Crystal	System	Method	Spin-up minus spin-down electron count in the atom's Voronoi cell [electrons]
monoclinic HfO2	pair made of a Sc-on-Hf substitution and a Sn-on-Hf substitution (ScHf–SnHf), charge 0, spin 1/2, about C1 symmetry, nucleus: Hf with 7 O at 2.03 to 2.21 Å, 2.14 Å from the atom with the most spin	PBEsol on HSE06 geometries	-0.010